Calculated properties

gaseous CoCp(vtms) (name: (cyclopentadienyl)(vinyltrimethylsilane)cobalt) was studied in PBE0-D3(BJ)//ωB97X-D3(BJ) (remark: not checked against measurements; a ground state's spin is unsure), where its adiabatic ionization potential equals 6.46 eV. A Si atom (bonded to 1 O at 1.70 Å and 2 Si at 2.41 to 2.43 Å; 3.9 Å from the defect's centre; 0.3 Å into the Si from the interface) at an O vacancy with added H (charge +1; 1.7 Å into the amorphous HfO2 from the interface) in a stack of HfO2 on Si(001) was studied in PBEsol ΔSCF on HSE06 geometries (remark: atoms' shifts narrowly missed their lab check; one small model of the interface; atoms move off their sites; the passivant doesn't stay bonded at the defect; the frozen core made Si's shifts 12% too large in test molecules), where its Si 2p core-level shift relative to the mean binding energy inside defect-free Si equals 1.11 eV, its Si 2p binding energy shift due to initial-state effects, relative to the line averaged over the silicon interior before the defect is introduced equals 1.02 eV and its Si 2p BE shift due to core-hole screening, relative to the mean line inside the Si in the absence of the defect equals 0.09 eV. one neon atom on suspended defect-free monolayer 1H-MoTe$_{2}$ (at its minimum within the opening) was studied in r2SCAN+rVV10, where its largest antiparallel atomic moment, magnitude in the PAW sphere equals 0.69 Bohr magnetons and its largest site-projected magnetic moment, absolute value within its PAW sphere equals 0.69 Bohr magnetons. Sn diffusion via vacancies in tantalum disilicide in P6$_{2}$22 (at a Si lattice site with a paired Si vacancy, rich limits bounded by the pure elements or by spontaneously forming vacancies, no competing compounds included) was studied in optB86b-vdW on r2SCAN geometries (remark: the same calculation in r2SCAN missed its lab check; diffusion in real samples may be far faster), where its activation energy for diffusion including vacancy formation in the tantalum-rich limit equals 1.80 eV and its activation energy for diffusion including vacancy formation in the silicon-rich limit equals 2.48 eV. Within HSE06 hybrid DFT, a pair made of F on the O site and a Hf vacancy in hafnium orthosilicate in I4$_{1}$/amd (charge 0, spin 1/2, about C1 symmetry, nucleus: Hf with 8 O at 2.11 to 2.27 Å, 4.17 Å from the atom with the most spin) (remark: this charge is never the stable one) is found to have a N↑ − N↓ in the atom's Voronoi cell of 0.000 electrons. The recoil ejection of MoH from the surface of clean Mo(110) surface after addition of 1.2 H/nm² (outward normal recoil on the MoH moiety as a whole, bridging ligands shared with neighbours included, surface coordination 10 Mo-Mo/2 H-Mo, Mo 1.11 Å down from the highest atom, 0.84 nm² surface cell, 0 K, 7.852 eV, one trajectory, ejecta defined as the kicked atoms with ligands still bound, less any that have separated) was studied in r2SCAN molecular dynamics, where its KE_⊥ of the departing fragment at 143.29 fs equals 0.86 eV, its KE_⊥ of the departing fragment at 186.95 fs equals 0.49 eV and its KE_⊥ of the departing fragment at 236.82 fs equals 0.36 eV. Within DD-r2SCAN, Ta on Ge's site in rutile GeO2 in P42/mnm (net spin 0 μB at charge +1 and 1 μB at charge 0) is found to have a transition level ε(+/0) measured from the VBM of 4.18 eV and a transition level ε(+/0) measured down from the CBM of 0.82 eV. A pair made of Al on the Hf site and F on the O site in ordered Hf$_{0.5}$Zr$_{0.5}$O$_{2}$ in Pc (polar orthorhombic phase, Hf and Zr in alternate (001) planes, charge +1, spin 1/2, on the O site with 2 Hf and 1 Zr at a mean 2.11 Å, about C1 symmetry, nucleus: O with 1 Al at 1.88 Å and 2 Zr at 2.05 to 2.22 Å, 2.65 Å from the atom with the most spin) was studied in r2SCAN on HSE06 geometries (remark: a lower, rearranged state exists; in a test radical the isotropic part was over 25% off the all-electron value), where its isotropic ¹⁷O HFCC equals -9.75 MHz and its ¹⁷O dipolar hyperfine coupling T (A∥ = a$_{iso}$ + 2T) equals -8.25 MHz. Mg on B's site next to Si on B's site in BN in F-43m (charge 0, atom: N with 2 B at 1.51 Å, 1 Si at 1.64 Å and 1 Mg at 1.85 Å, 1.6 Å from the defect) was studied in HSE06 ΔSCF on r2SCAN geometries (remark: such values missed their lab check), where its N 1s core-level binding energy shift from the defect-free crystal equals -0.87 eV. A Zn atom (bonded to 4 O; 3.79 Å from the defect) at two interstitial H from a split H2 (charge 0; as one H on metal and a hydroxyl; the metals nearest to either H are In at 1.9 Å, Zn at 2.4 Å, Zn at 2.4 Å, Zn at 2.5 Å and Zn at 2.5 Å) in amorphous In-Ga-Zn-O (In:Ga:Zn = 2:1:2) was studied in r2SCAN meta-GGA (remark: such values missed their lab check; a learned potential made the glass; the sign means little, as η is near 1), where its ⁶⁷Zn quadrupolar coupling constant C_Q equals -9.6 MHz and its EFG asymmetry parameter η equals 0.99. The etch step (*O)2SiF2 + Cl2(g) → (*O)SiClF2 + *OCl (Cl2 breaking the Si-O back bond; once the site has reacted with 1 HF) on low quartz SiO$_{2}$(10$\bar{1}$0) with 7.6 vicinal silanols per square nanometre (computational cell spanning 1.31 nm² in the surface plane) was studied in transition-state theory on HSE06-D3(BJ)//r2SCAN+rVV10 (remark: r2SCAN+rVV10 missed its lab check on barriers; a lower path may exist), where its log10 of the elementary-step rate per free surface site in s⁻¹ from the gas at p = 1 Torr and T = 25 °C equals -50.2, its log10 of the elementary-step rate per free surface site in s⁻¹ from the gas at p = 1 Torr and T = 250 °C equals -27.7, its log10 of the elementary-step rate per free surface site in s⁻¹ from the gas at p = 1 Torr and T = 600 °C equals -15.7, its log10(k/s⁻¹) for barrier crossing from the adsorbed state at 25 °C equals -45.2, its log10(k/s⁻¹) for barrier crossing from the adsorbed state at 250 °C equals -20.7 and its log10(k/s⁻¹) for barrier crossing from the adsorbed state at 600 °C equals -7.7. Within HSE06 hybrid DFT, interstitial H near the interface of Al2O3 on Si(001) (0.1 Å into the Si from interface 1, the upper (001) face of Si against Al2O3, bonded to 1 O at charge +1, bonded to 1 Si at charge -1) (remark: one site in one model; this method missed its lab check) is found to have an effective Hubbard correlation energy U of the defect at charge 0 of 0.03 eV.